Simulation summary

## amorphous 10:1:1 indium-gallium-zinc oxide, In atom (bonded to 5 O; 2.87 Å from the defect) at an O vacancy holding two H (charge +2; as one H on metal and a hydroxyl; the missing O was bonded to 2 In and 1 Ga; nearest metals Ga at 1.8 Å, In at 2.0 Å, In at 2.3 Å, In at 3.2 Å and In at 3.5 Å)
DFT (r2SCAN) results
remark: not checked against measurements; a learned potential made the glass; without the cell's charged background, about 0.2 eV higher per unit of positive charge; with the core hole its sign may differ
In 1s binding energy shift without final-state effects, relative to the In average in the defect-free film: 0.10 eV
initial-state In 1s core-level binding energy shift relative to the same atom in the defect-free structure: -0.14 eV

## amorphous In-Ga-Zn oxide (In:Ga:Zn = 2:3:1), In atom (bonded to 5 O; 2.86 Å from the defect) at an O vacancy holding one H (charge +1; as H on metal; the missing O was bonded to 2 In, 1 Ga and 1 Zn; nearest metals Ga at 2.1 Å, In at 2.2 Å, Zn at 2.3 Å, In at 2.9 Å and Ga at 3.5 Å)
DFT (r2SCAN) results
remark: not checked against measurements; a learned potential made the glass; without the cell's charged background, about 0.2 eV higher per unit of positive charge; with the core hole its sign may differ
In 1s binding energy shift without final-state effects, relative to the In average in the defect-free film: 0.41 eV
initial-state In 1s core-level binding energy shift relative to the same atom in the defect-free structure: 0.18 eV

## a-InZnO (In:Zn = 2:1), In atom (bonded to 5 O; to 6 O without the defect; 2.41 Å from the defect) at an O vacancy holding one H (charge +1; as H on metal; the missing O was bonded to 3 In and 1 Zn; nearest metals In at 2.3 Å, In at 2.4 Å, In at 2.4 Å, Zn at 2.7 Å and In at 2.9 Å)
DFT (r2SCAN) results
remark: not checked against measurements; a learned potential made the glass; the structure isn't a minimum in HSE06; includes a lasting rearrangement of the glass; without the cell's charged background, about 0.2 eV higher per unit of positive charge; with the core hole its sign may differ
In 1s binding energy shift without final-state effects, relative to the In average in the defect-free film: 0.38 eV
initial-state In 1s core-level binding energy shift relative to the same atom in the defect-free structure: 0.10 eV

## a-InZnO (In:Zn = 5:1), In atom (bonded to 5 O; 3.80 Å from the defect) at interstitial H (charge -1; as H on metal; nearest metals Zn at 1.8 Å, In at 2.0 Å, In at 3.3 Å, In at 3.3 Å and In at 3.4 Å)
DFT (r2SCAN) results
remark: not checked against measurements; a learned potential made the glass; usually not the lowest form at this charge; without the cell's charged background, about 0.2 eV higher per unit of positive charge; with the core hole its sign may differ
In 1s binding energy shift without final-state effects, relative to the In average in the defect-free film: 0.04 eV
initial-state In 1s core-level binding energy shift relative to the same atom in the defect-free structure: -0.04 eV

## amorphous 2:1:2 indium-gallium-zinc oxide, In atom (bonded to 6 O; to 5 O without the defect; 2.72 Å from the defect) at an O vacancy (charge 0; the missing O was bonded to 2 In and 1 Zn; nearest metals In at 1.9 Å, Zn at 2.3 Å, Zn at 2.6 Å, In at 2.7 Å and Zn at 3.2 Å)
DFT (r2SCAN) results
remark: not checked against measurements; a learned potential made the glass; it may ionize in a larger cell; with the core hole its sign may differ
In 1s binding energy shift without final-state effects, relative to the In average in the defect-free film: 0.39 eV
initial-state In 1s core-level binding energy shift relative to the same atom in the defect-free structure: 0.08 eV

## amorphous 3:2:1 indium-gallium-zinc oxide, In atom (bonded to 6 O; 2.31 Å from the defect) at an O vacancy (charge +2; the missing O was bonded to 3 In and 1 Zn; nearest metals In at 2.3 Å, In at 2.3 Å, Zn at 2.5 Å, In at 2.5 Å and Ga at 3.4 Å)
DFT (r2SCAN) results
remark: not checked against measurements; a learned potential made the glass; includes a lasting rearrangement of the glass; without the cell's charged background, about 0.2 eV higher per unit of positive charge; with the core hole its sign may differ
In 1s binding energy shift without final-state effects, relative to the In average in the defect-free film: -0.24 eV
initial-state In 1s core-level binding energy shift relative to the same atom in the defect-free structure: -0.12 eV

## amorphous 4:1:1 indium-gallium-zinc oxide, In atom (bonded to 5 O; to 6 O without the defect; 3.47 Å from the defect) at interstitial H (charge -1; as H on metal; nearest metals Zn at 1.7 Å, In at 1.9 Å, In at 3.1 Å, Zn at 3.2 Å and In at 3.2 Å)
DFT (r2SCAN) results
remark: not checked against measurements; a learned potential made the glass; usually not the lowest form at this charge; without the cell's charged background, about 0.2 eV higher per unit of positive charge; with the core hole its sign may differ
In 1s binding energy shift without final-state effects, relative to the In average in the defect-free film: 0.32 eV
initial-state In 1s core-level binding energy shift relative to the same atom in the defect-free structure: 0.00 eV

## amorphous form of In2O3, In atom (bonded to 4 O and 1 H; to 5 O without the defect; 2.04 Å from the defect) at an O vacancy holding two H (charge 0; as two H on metals; the missing O was bonded to 3 In; nearest metals In at 2.2 Å, In at 2.3 Å, In at 2.4 Å, In at 3.2 Å and In at 3.2 Å)
DFT (r2SCAN) results
remark: not checked against measurements; a learned potential made the glass; with the core hole its sign may differ
In 1s binding energy shift without final-state effects, relative to the In average in the defect-free film: 0.20 eV
initial-state In 1s core-level binding energy shift relative to the same atom in the defect-free structure: -0.14 eV

## a-InZnO (In:Zn = 1:5), In atom (bonded to 5 O; 2.94 Å from the defect) at an O vacancy (charge +2; the missing O was bonded to 2 In and 2 Zn; nearest metals Zn at 2.3 Å, Zn at 2.4 Å, In at 2.4 Å, In at 2.7 Å and Zn at 2.9 Å)
DFT (r2SCAN) results
remark: not checked against measurements; a learned potential made the glass; without the cell's charged background, about 0.2 eV higher per unit of positive charge; with the core hole its sign may differ
In 1s binding energy shift without final-state effects, relative to the In average in the defect-free film: 0.36 eV
initial-state In 1s core-level binding energy shift relative to the same atom in the defect-free structure: 0.10 eV

## a-InGaO (In:Ga = 3:1), In atom (bonded to 6 O; to 5 O without the defect; 2.56 Å from the defect) at interstitial H (charge -1; as a hydroxyl; nearest metals In at 2.6 Å, In at 2.6 Å, In at 2.7 Å, In at 2.7 Å and In at 3.1 Å)
DFT (r2SCAN) results
remark: not checked against measurements; a learned potential made the glass; metals trap two of the electrons, and in HSE06 such forms are almost never as stable as charge +1; includes a lasting rearrangement of the glass; without the cell's charged background, about 0.2 eV higher per unit of positive charge; with the core hole its sign may differ
In 1s binding energy shift without final-state effects, relative to the In average in the defect-free film: 0.30 eV
initial-state In 1s core-level binding energy shift relative to the same atom in the defect-free structure: 0.17 eV

## amorphous 3:1:1 indium-gallium-zinc oxide, In atom (with a share of the trapped electrons; neighbours O at 2.21, 2.23, 2.29 and 2.42 Å; nearest metal In at 3.22 Å; 1.77 Å from the defect) at an O vacancy (charge 0; the missing O was bonded to 4 In; nearest metals In at 1.8 Å, In at 2.1 Å, In at 2.4 Å, In at 2.6 Å and In at 3.8 Å)
DFT (r2SCAN) results
remark: not checked against measurements; a learned potential made the glass; with the core hole its sign may differ
In 1s binding energy shift without final-state effects, relative to the In average in the defect-free film: 0.63 eV
initial-state In 1s core-level binding energy shift relative to the same atom in the defect-free structure: 0.18 eV

## amorphous 3:1:2 indium-gallium-zinc oxide, In atom (with a share of the trapped electrons; neighbours O at 2.10, 2.14, 2.21 and 2.22 Å; nearest metal Zn at 3.10 Å; 1.92 Å from the defect) at an O vacancy (charge 0; the missing O was bonded to 3 In; nearest metals In at 1.9 Å, In at 1.9 Å, In at 2.3 Å, Zn at 3.5 Å and Zn at 3.5 Å)
DFT (r2SCAN) results
remark: not checked against measurements; a learned potential made the glass; with the core hole its sign may differ
In 1s binding energy shift without final-state effects, relative to the In average in the defect-free film: 0.37 eV
initial-state In 1s core-level binding energy shift relative to the same atom in the defect-free structure: 0.52 eV